First-principles data

crystal  space group  case  theory  remark  result
RbCdYBr5Cl  P1  +2% uniaxial strain along [001]  DFT (PBEsol)  -  minimum optical phonon frequency ω_min at the Γ point (imaginary modes negative) 30.56 1/cm; average ε∞ 3.084; mean long-wavelength refractive index 1.756
ZrMo2N3  P4/nmm  -  PET-OMat-S (machine-learned potential)  -  minimum optical phonon frequency ω_min at the Γ point (imaginary modes negative) -91.56 1/cm
antiperovskite Sc₃InN  -  -3.6% [110] uniaxial strain, lateral dimensions fixed  optB88-vdW  -  minimum optical phonon frequency ω_min at the Γ point (imaginary modes negative) 149.0 1/cm
trigonal BaPdBiO₆  P312  -  DFT (LDA)  -  minimum optical phonon frequency ω_min at the Γ point (imaginary modes negative) 75.70 1/cm
InGaPSb  Pmm2  +1% biaxial strain in the (100) plane  DFT (r2SCAN)  -  minimum optical phonon frequency ω_min at the Γ point (imaginary modes negative) 58.56 1/cm; directionally averaged lattice thermal conductivity κL at room temperature 18.64 W/(m·K); average lattice thermal conductivity of the isotopically pure crystal at room temperature 18.93 W/(m·K)
tetragonal HfPd₆Zn  P4/mmm  +0.75% equibiaxial strain in (001)  DFT (PBEsol)  -  minimum optical phonon frequency ω_min at the Γ point (imaginary modes negative) 105.1 1/cm
tetragonal NiAuAgIn  I4̄m2  -  HISS  doubtful: differences from other cells or methods may come from unequal k-meshes, smearings or other settings  minimum optical phonon frequency ω_min at the Γ point (imaginary modes negative) 103.5 1/cm
tetragonal Tl₃BiTe₄  I4/mmm  -  DFT (LDA)  -  minimum optical phonon frequency ω_min at the Γ point (imaginary modes negative) 22.25 1/cm